According to PET-MAD-S 1.6 (machine-learned potential), CsCl-type InRh has an energy of formation of -0.52 eV/atom.

At the SevenNet-l3i5 (machine-learned potential) level, tetragonal GeIrNi [P4/nmm] shows an energy of formation of -0.28 eV/atom.

Experimentally, SiO2 (phase not stated) has a formation enthalpy of -910.9 kJ/mol (298 K). At the DFT (PBE) level, orthorhombic SiO₂ (silica) [Pnma] (remark: doubtful: it includes the strain energy of another functional's geometry) shows an energy of formation of -2.52 eV/atom.

According to r2SCAN meta-GGA, monoclinic ZnGeO₃ (zinc metagermanate) [Cm] (remark: doubtful: it includes the strain energy of another functional's geometry) has an energy of formation of -1.58 eV/atom.

According to DFT (PBE), orthorhombic Ge₂TaTi [Amm2] has an energy of formation of -0.26 eV/atom.

At the PET-OMat-S (machine-learned potential) level, orthorhombic Bi₂Pt₃Zn₃ [Pmm2] shows an energy of formation of -0.11 eV/atom.

According to DFT-LDA, trigonal MoN₃Ti₂ [P3̄m1] (remark: doubtful: it includes the strain energy of another functional's geometry) has an energy of formation of -1.63 eV/atom.

According to SevenNet-l3i5 (machine-learned potential), YTaAg2Cu8 [R3m] has an energy of formation of -0.08 eV/atom.

At the PBE+D3(BJ) level, trigonal AsIn₃P₂ [P3m1] (remark: doubtful: it includes the strain energy of another functional's geometry) shows an energy of formation of -0.18 eV/atom.

Experimentally, ZnS (phase not stated) has a formation enthalpy of -48.5 kcal/mol (298 K). According to PBE+D3(BJ), 10H-zinc sulfide (remark: doubtful: it includes the strain energy of another functional's geometry) has an energy of formation of -0.91 eV/atom.

In the lab, GeTe (R3m) shows a formation enthalpy of -7.8 kcal/mol (298 K). According to PET-OMat-S (machine-learned potential), cubic GeTe (germanium telluride) [F4̄3m] (remark: doubtful: it includes the strain energy of another functional's geometry) has an energy of formation of 0.16 eV/atom.

According to MS2, monoclinic CoIr₂NiSi₄ [Pm] (remark: doubtful: it includes the strain energy of another functional's geometry) has an energy of formation of -0.46 eV/atom.